DFT results

crystal & symmetry & system & theory & remark & result & experimental value \\
\hline
RuNi & P-3m1 & - & LDA & - & DOS near E$_F$ (about ±0.2 eV) 1.464 states/eV per atom; Fermi-surface average of v$_F$ 2.748 10⁵ m/s & - \\
B19 IrW & Pmma, no. 51 & biaxially strained by +1.5% in the (001) plane & PBE & - & DOS near E$_F$ (about ±0.2 eV) 0.629 states/eV per atom; Fermi-surface average of v$_F$ 5.658 10⁵ m/s; elastic strain energy 14.38 meV per atom; mean in-plane stress σ$_∥$ (positive = tensile) 10.05 GPa & - \\
TlLa & Pm$\bar{3}$m, no. 221 & constrained to the CaTl lattice & vdW-DF & - & DOS near E$_F$ (about ±0.2 eV) 0.898 states/eV per atom; Fermi-surface average of v$_F$ 2.920 10⁵ m/s & - \\
Li2PdAl & F-43m & - & WC & - & DOS near E$_F$ (about ±0.2 eV) 0.364 states/eV per atom; Fermi-surface average of v$_F$ 8.558 10⁵ m/s & - \\
AgInSe$_2$ (silver indium diselenide) & R$\bar{3}$m, no. 166 & - & PBE & - & DOS near E$_F$ (about ±0.2 eV) 0.311 states/eV per atom; Fermi-surface average of v$_F$ 4.166 10⁵ m/s; elastic modulus C$_{11}$ 95.65 GPa; elastic modulus C$_{12}$ 42.11 GPa; elastic modulus C$_{13}$ 45.84 GPa; elastic modulus C$_{33}$ 81.30 GPa & - \\
MnP-type PdSi & Pnma & - & WC & - & DOS near E$_F$ (about ±0.2 eV) 0.238 states/eV per atom & - \\
NbZrN & P3m1, no. 156 & constrained to the ZrWN lattice & PBE & - & DOS near E$_F$ (about ±0.2 eV) 0.384 states/eV per atom; Fermi-surface average of v$_F$ 3.508 10⁵ m/s & - \\
rock-salt cadmium telluride & Fm$\bar{3}$m, no. 225 & - & r²SCAN & - & DOS near E$_F$ (about ±0.2 eV) 0.339 states/eV per atom; Fermi-surface average of v$_F$ 5.115 10⁵ m/s & - \\
NbHf$_2$C$_2$N & P3m1, no. 156 & - & PBE & - & DOS near E$_F$ (about ±0.2 eV) 0.264 states/eV per atom & - \\
CuRuTa$_2$ & P4mm, no. 99 & - & PBEsol & - & DOS near E$_F$ (about ±0.2 eV) 0.485 states/eV per atom; Fermi-surface average of v$_F$ 3.944 10⁵ m/s; G$_H$ 92.01 GPa; E$_{VRH}$ 244.3 GPa; elastic modulus C$_{11}$ 314.6 GPa; elastic modulus C$_{12}$ 202.5 GPa & - \\
LaAuGe & P63mc & - & r²SCAN & doubtful & DOS near E$_F$ (about ±0.2 eV) 0.195 states/eV per atom & - \\
TiNi (nickel titanium) & Cmcm, no. 63 & constrained to the ZrNi lattice & PBEsol & - & DOS near E$_F$ (about ±0.2 eV) 0.967 states/eV per atom; Fermi-surface average of v$_F$ 2.114 10⁵ m/s; Drude ħω_p (rms average over x, y and z) 2.974 eV; ρ$_{0λ}$ averaged over transport directions 14.56 10⁻¹⁶ Ω m² & - \\
BaIr2P2 & I4/mmm & - & WC & - & DOS near E$_F$ (about ±0.2 eV) 0.517 states/eV per atom & - \\
cubic zirconium mononitride & - & - & PBE & - & DOS near E$_F$ (about ±0.2 eV) 0.337 states/eV per atom; Fermi-surface average of v$_F$ 10.16 10⁵ m/s & - \\
ω-zirconium & - & - & PBE & - & DOS near E$_F$ (about ±0.2 eV) 0.997 states/eV per atom; Fermi-surface average of v$_F$ 3.253 10⁵ m/s & - \\
Be (beryllium) & P6$_3$/mmc, no. 194 & - & PBEsol & - & DOS near E$_F$ (about ±0.2 eV) 0.059 states/eV per atom; G$_H$ 159.1 GPa; E$_{VRH}$ 334.7 GPa; elastic modulus C$_{11}$ 318.7 GPa; elastic modulus C$_{12}$ 31.24 GPa; elastic modulus C$_{13}$ 10.29 GPa & shear modulus 141 GPa (293 K, low reliability), Young's modulus 310 GPa (fibre), C11 292.3 GPa (single crystal, 298 K, adiabatic), C12 27.6 GPa (hexagonal, single crystal, 75 K), C13 14 GPa (single crystal, 298 K, adiabatic) \\